Calculated properties

Within LAK ΔSCF on r2SCAN geometries, a Ga atom (neighbours O at 1.89, 1.90, 1.97 and 1.99 Å; H at 1.70 Å; nearest metal Zn at 2.76 Å; 1.7 Å from the defect) at an O vacancy with one H 2.4 Å away (charge -1; as H on metal; the missing O was bonded to 3 Ga; the metals nearest to the vacant site are Ga at 1.5 Å, Ga at 1.7 Å, Ga at 2.1 Å, Ga at 3.1 Å and Zn at 3.4 Å) in a-GaZnO (Ga:Zn = 5:1) (remark: not checked against measurements; a learned potential made the glass; metals trap two of the electrons; without the cell's charged background, about 0.2 eV higher per unit of positive charge) is found to have a Ga 2p core-level binding energy shift relative to the Ga average in the defect-free film of -0.22 eV.
Within HSE06, interstitial Rh in beta-Si3N4 (P63/m) (charge +2, spin 1/2, about Ci symmetry, nucleus: Si with 4 N at 1.72 to 1.76 Å, 3.5 Å from the atom with the most spin, mean of 2 alike) (remark: the isotropic part lacks core polarization) is found to have a ²⁹Si A-tensor principal component of least magnitude of 2.86 MHz, an intermediate-magnitude principal value of the ²⁹Si hyperfine tensor of 3.60 MHz and a largest-magnitude principal value of the ²⁹Si hyperfine tensor of 4.15 MHz.
A W-on-Ge substitution (WGe) in tetragonal germania (q = +1, 1 unpaired spin) was studied in PBEsol, where its smallest eigenvalue of the on-site force-constant matrix of W equals 31.9 eV/Å², its middle eigenvalue of the on-site force-constant matrix of W equals 34.3 eV/Å² and its on-site force constant of W along the stiffest direction equals 53.3 eV/Å².
Interstitial helium at a (0001) triple Shockley-type stacking fault, (5,3) in Zhdanov notation, in SiC (silicon carbide) (P6₃mc, no. 186) (4H polytype, Zhdanov notation read towards the Si face, charge state 0) was studied in r2SCAN (VASP) (remark: not checked against measurements), where its segregation energy at the lowest site near the fault centre, negative if bound equals -0.004 eV.
Within ωB97M-V/SMD//B3LYP-D4, H₃O⁺-mediated acidic hydrolysis of the Si-H bond of SiH₂(SiH₃)-H in water (model of silicon) (explicit solvation by 3 extra waters, 1 molar etchant, direct channel, not via an adduct) (remark: this method missed its lab check; a structure keeps a stray imaginary mode; probably too high, as the hydronium must stay beside the bond) is found to have a relative free energy of the product complex (PC) at 25 °C, with the sum of the isolated reactants set to zero of -0.1 kJ/mol.
the elementary step Si₂H₆* → SiH₃SiH₂* + H* on the Si termination of tetragonal MoSi₂(112) at 4.8 nm⁻² Cl precoverage (lateral cell area: 1.24 nm²) was studied in RPBE//rev-vdW-DF2 (remark: the surface itself rearranges; the layer rearranges into a higher form than its reference, and a lower one may exist; only an estimate, as no saddle converged), where its reverse activation barrier from the separately adsorbed products equals 0.89 eV and its ΔΔE_TS (covered − clean, each vs. gas phase) equals 0.79 eV.
Within r²SCAN, SiO2 (P42/mnm) (rutile-type structure, in tension along [100], other stresses relaxed) (remark: not checked against measurements; approximate; only a few wavevectors were tested) is found to have a true stress at the onset of the first instability (soft phonon mode) of 29.5 GPa and an engineering strain at which the crystal first becomes unstable in tension of 10.9 %.
Within r2SCAN on HSE06 geometries, Hf on Al's site next to interstitial H in alpha-Al2O3 (R-3c) (charge +1, spin 1/2, about C1 symmetry, nucleus: O with 1 H at 1.78 Å and 4 Al at 1.89 to 2.01 Å, 1.78 Å from the atom with the most spin) (remark: this charge is never the stable one; in a test radical the isotropic part was over 25% off the all-electron value) is found to have an isotropic ¹⁷O hyperfine constant A_iso of -60.9 MHz and a uniaxial hyperfine constant b of the oxygen-17 nucleus (A∥ = a + 2b) of -19.9 MHz.
the gas-phase reaction In(OAc)3 → In(OAc)2 + OAc was studied in a collision-limit estimate on PBE0-D3(BJ) (remark: not checked against measurements), where its upper-limit estimate of log10(k_∞ / s⁻¹) at T = 200 °C equals -21.5, its upper-limit estimate of log10(k_∞ / s⁻¹) at T = 300 °C equals -14.1 and its upper-limit estimate of log10(k_∞ / s⁻¹) at T = 400 °C equals -9.0.
lattice diffusion of Mg in fcc Ir was studied in RPBE (remark: the same calculation in r2SCAN missed its lab check), where its E_a (diffusion, incl. any defect formation) equals 3.97 eV.
Within HSE06-D3(BJ)//r2SCAN+rVV10 with a ωB97M-V cluster correction, the etch step H2O2(g) → H2O (near the surface, with no covalent bond to it) + O (on the site's own Si and its neighbour Si), with the surface's Si-Si (the named bond) parted (the first reaction of H2O2 near the Si-Si chain bond of (*Si)(*SiH)Si(OH)2; once the site has reacted with 1 H2O) on Si(110), with one H on each top Si atom (1.25 nm² cell) (remark: r2SCAN+rVV10 missed its lab check on barriers; another bond may react more easily) is found to have an E(TS) − E(adsorbed reactants) of 1.25 eV, a transition state energy E_TS referenced to the free reactants of 0.73 eV and a reverse activation energy of 6.45 eV.
An Os-on-Hf substitution (OsHf) in baddeleyite-type hafnia (charge -3, spin 1/2, about C1 symmetry, nucleus: O with 2 Hf at 2.02 to 2.13 Å and 1 Os at 2.09 Å, 2.09 Å from the atom with the most spin) was studied in r2SCAN on HSE06 geometries (remark: this charge is never the stable one), where its ¹⁷O quadrupole coupling constant equals -2.49 MHz and its net unpaired spin inside the atomic Voronoi polyhedron equals 0.012 electrons.
the reaction Ni(iPr-amd)2* → Ni(CH3CH(CH3)NC(CH2)NCH(CH3)CH3)(iPr-amd)* + H* on Ni/Si-terminated NiSi(111) precovered with 7.8 Ni per nm² (1.54 nm² cell, iPr-amd: N,N'-diisopropylacetamidinate) was studied in rev-vdW-DF2 (remark: the surface itself rearranges; close to its periodic image, so may depend on the cell's size), where its C-H bond length in the transition state (breaking bond) equals 1.59 Å, its imaginary frequency of the transition state (magnitude, rigid slab) equals 1026 cm-1, its net Bader charge on the adsorbate in the activated complex equals -1.24 e and its zero-point energy contribution to the forward activation barrier equals -0.18 eV.
Within LC-ωPBE-D3(BJ)/SMD//B3LYP-D4, the aqueous cleavage of the Si-O bond of Si(NH2)3-OSiH3 (a cluster model of silicon oxynitride) by water (helped by NH3) (3 further explicit waters, etchant at 1 mol/L, associative path) (remark: this method missed its lab check; the change with temperature is unreliable; probably overstates the barrier, as another protonated group would leave first) is found to have a log10 of the Eyring rate constant per bond (s⁻¹) at 80 °C and 1 M etchant of 1.1.
Within PBEsol on r2SCAN geometries, In_Ti in a-TiB₂ (avg. over sites) (remark: not checked against measurements; a learned potential made the glass) is found to have a substitutional formation energy referenced to bulk In and bulk Ti of 3.82 eV.
A Ca–vacancy defect pair (CaAl–VAl) in w-aluminum nitride (overall spin moment 2 μB when the defect charge is +2, 1 μB when it is +1) was studied in DD-r2SCAN (remark: the same atoms are lower as another defect), where its offset ΔQ of the potential energy curve minima for charge states +2 and +1 equals 1.39 amu^½ Å and its largest single-atom relaxation between charge states +2 and +1 equals 0.14 Å.
Within r²SCAN, a Zn atom (bonded to 4 O; 3.72 Å from the defect) at an O vacancy (charge 0; the missing O was bonded to 2 Ga and 1 Zn; nearest metals Ga at 1.5 Å, Ga at 1.7 Å, Zn at 2.6 Å, Zn at 3.2 Å and Ga at 3.6 Å) in a-GaZnO (Ga:Zn = 2:1) (remark: not checked against measurements; a learned potential made the glass; with the core hole its sign may differ) is found to have an initial-state Zn 1s core-level binding energy shift relative to the Zn average in the defect-free film of -0.35 eV and an initial-state zinc 1s core-electron binding energy minus that of the same atom without the defect of 0.09 eV.
An O atom (neighbours Zn at 1.96 Å (which has 4 O), Zn at 2.14 Å (4 O), In at 2.14 Å (6 O), In at 2.21 Å (3 O); 2.95 Å from the defect) at an O vacancy (charge 0; the missing O was bonded to 2 In and 1 Zn; nearest metals In at 1.6 Å, In at 1.9 Å, Zn at 3.4 Å, Zn at 3.4 Å and Zn at 3.5 Å) in amorphous InGaZnO4 of low density (5.53 g/cm³) (1 eV broadening, energy scale calibrated to ZnO's measured peak) was studied in r2SCAN with half a core hole (remark: not checked against measurements; a learned potential made the glass), where its X-ray absorption cross-section σ at O K-edge peak 1 of 2 equals 1.20 Mb and its absolute height of the 2nd of 2 peaks in the oxygen K-edge absorption spectrum equals 1.00 Mb.
Hf at the Σ5 (001) twist grain boundary in bcc Mo (one solute atom per 0.99 nm²) was studied in r²SCAN (remark: only its sign was checked against measurements), where its effect of solute on work of separation, per solute atom, Rice-Wang (positive = cohesion-enhancing, negative = embrittling), ground-state solute site on either fracture surface equals -0.33 eV and its segregation-induced change in ideal work of fracture per unit area, solute at its most stable site on either fracture surface equals -0.05 J m⁻².
An O atom (bonded to 3 Ga; 3.88 Å from the defect) at an O vacancy holding two H (charge +2; as one H on metal and a hydroxyl; the missing O was bonded to 3 Ga; nearest metals Ga at 1.7 Å, Ga at 2.1 Å, Ga at 2.9 Å, Ga at 3.3 Å and Ga at 3.4 Å) in amorphous Ga2O3 was studied in LAK on r2SCAN geometries (remark: such values missed their lab check; a learned potential made the glass), where its ¹⁷O C_Q equals 5.10 MHz.
an Ir atom dissolved interstitially in amorphous Ta₂O₅ (+1 charge state, Fermi level at the middle of the gap, averaged over supercells using the most stable site in each) was studied in r²SCAN (remark: not checked against measurements; a learned potential made the glass), where its solution energy relative to bulk Ir equals 2.32 eV and its solution energy (atomic Ir reference) equals -4.78 eV.
Within optB88-vdW//rev-vdW-DF2, the reaction Co(iPr-amd)2* → Co(CH3CH(CH2)NC(CH3)NCH(CH3)CH3)(iPr-amd)* + H* on Co/Si-terminated CoSi(100) precovered with 10.2 H per nm² (1.56 nm² cell, iPr-amd: N,N'-diisopropylacetamidinate) (remark: the same calculation in rev-vdW-DF2 missed its lab check on clean surfaces' barriers; close to its periodic image, so may depend on the cell's size) is found to have an intrinsic activation energy of the surface step, from the adsorbed reactant of 0.93 eV.
Within r2SCAN+rVV10, a C atom (in CH3; bonded to 3 H, and to Ti of the surface; one of 2 alike) of the adsorbed product of the step AlMe2* → AlMe* + Me* (earlier: AlMe3 monomer dissociates at its bond to Me) on bare (101) surface of anatase TiO₂ (adsorption density 0.86 nm⁻²) (remark: the product may have lower forms) is found to have a carbon–hydrogen bond length of 1.09 Å, a C–Ti bond length to the surface of 2.07 Å and a height relative to the topmost heavy atom of the surface before adsorption of 1.6 Å.
An Au-on-La substitution (AuLa) in hexagonal lanthana (P3̄m1, no. 164) was studied in r²SCAN (remark: the spin is unsure), where its unpaired electron count at charge +4 equals 0.0, its unpaired electron count at charge +3 equals 1, its unpaired electron count at charge +2 equals 0.0, its unpaired electron count at charge 0 equals 0.0, its unpaired electron count at charge -2 equals 0.0 and its unpaired electron count at charge -4 equals 0.0.